DFT results

[r2SCAN] Bi2O6S (space group C2/c): mh* (2° from c) = 1.3 m_e, hole eff. mass (b direction) = 1.6 m_e, hole effective mass mh* at 2° from the (100) normal = 3.9 m_e
[r2SCAN] trithorium tetranitride (space group R-3m): mh (∥ ab) = 0.74 m_e, hole effective mass along c = 32 m_e
[r²SCAN+U+rVV10] MnCaCs2I6 (space group P-3m1): mh (∥ ab) = 0.93 m_e, hole effective mass along c = 15 m_e
[r²SCAN+rVV10] C6H10N8O8Zn3 (space group P21/c): hole effective mass along c = 0.88 m_e
[r2SCAN] K3PdIn3O8 (space group R-3m): mh (∥ ab) = 1.4 m_e, hole effective mass along c = 7.4 m_e
[r2SCAN] NpBi2Li3Se6 (space group C2/m): mh* (16° from c*) = 12 m_e, hole eff. mass (b direction) = 14 m_e
[r2SCAN] PbC4NH5S2 (space group P-1): hole effective mass mh* at 28° from the (100) normal = 0.49 m_e, mh* (12° from c) = 1.0 m_e, effective hole mass at 4 degrees from the direction perpendicular to the a–c plane = 4.9 m_e
[r2SCAN] AcBa2TlF8 (space group I-4m2): mh (∥ ab) = 2.9 m_e
[r²SCAN+rVV10] C12H13Br2OP (space group Cc): hole effective mass at 6° from [10−1] = 5.7 m_e, hole effective mass at 9° from [101] = 28 m_e, hole eff. mass (b direction) = 36 m_e
[r2SCAN] zirconium(IV) oxide (space group C2/m): hole effective mass mh* at 10° from the (100) normal = 1.5 m_e, hole eff. mass (b direction) = 2.9 m_e, mh* (10° from c) = 7.0 m_e
[r2SCAN] Y3Mg2TiS8 (space group R-3m): mh (∥ ab) = 5.6 m_e, hole effective mass along c = 7.2 m_e
[r²SCAN+rVV10] K2CdSeS (space group P21/m): hole eff. mass (b direction) = 0.80 m_e, hole effective mass at 2° from [101] = 10 m_e, hole effective mass at 12° from [10−1] = 36 m_e
[r²SCAN+rVV10] C10H16O5 (space group P1): m* of holes at 22° from the a-axis = 4.4 m_e, hole effective mass at 11° from [10−1] = 9.4 m_e, effective hole mass at 12 degrees from the direction perpendicular to the a–c plane = 17 m_e
[r2SCAN] Rb2TiTeO6 (space group R3): mh (∥ ab) = 14 m_e, hole effective mass along c = 15 m_e
[r²SCAN+rVV10] Bi4GeS7 (space group Cm): hole eff. mass (b direction) = 0.77 m_e, m*h,a = 0.87 m_e, out-of-plane hole effective mass (⊥ ab) = 1.3 m_e
[r2SCAN] Zn4As2Se (space group Cmcm): hole effective mass along c = 0.087 m_e, hole eff. mass (b direction) = 0.83 m_e, m*h,a = 1.2 m_e